At the RPBE at r2SCAN's lattice level, Si_Hf–V_O in ordered Hf₀.₅Zr₀.₅O₂ [Pc] (C1-symmetry defect of charge +2 at a 3-fold coordinated oxygen site, polar orthorhombic structure with alternating (001) layers of hafnium and zirconium) shows an average distance between the defect Si atom and 4 neighboring O atoms of 1.696 Å. At the HSE06 at r2SCAN's lattice level, Mg_Ga–Si_Ga in monoclinic gallium sesquioxide (net charge 0, Ga site (CN = 6) + Ga site (CN = 4), symmetry C1) shows an average distance between the defect Si atom and 4 neighboring O atoms of 1.646 Å.